Calculated properties

Crystal  Case  Functional  Remark  Result
H:Si(100)-2×1 with both atoms of every dimer singly terminated  reaction Si-H* + SiH3(NSi2H6) → Si-NSi2H6* + SiH4 (ligand's swap with surface hydrogen), simulation box cross-sectional area: 1.18 nm2  RPBE//r²SCAN+rVV10  not checked against measurements  reactant Ead (negative for exothermic adsorption) 0.36 eV; overall reaction energy ΔE (isolated reactants → isolated products) 0.48 eV; reaction energy from isolated reactants to adsorbed products (before desorption) 0.70 eV; desorption energy E_des of the gaseous product -0.22 eV
a-SiO2 with 4.1 surface OH sites per nm²  etch step (*O)3SiF + Cl2(g) → (*O)2SiClF + *OCl (Cl2 breaking the Si-O back bond), Si center, neighbors before reaction F (1.58 Å), O (1.60 Å), O (1.61 Å) and O (1.63 Å), scission of the 1.63 Å bond, 1.45 nm² cell  HSE06-D3(BJ)//r²SCAN+rVV10 with a CCSD(T) cluster correction  not checked against measurements; one patch of a glass that a learned potential made; one site of one small amorphous model; the reference surface relaxed to a lower form; the surface is metastable, as it has a lower form  initial-state adsorption energy Ead (negative for binding) -0.44 eV; E_rxn (product minus isolated reactants) 0.72 eV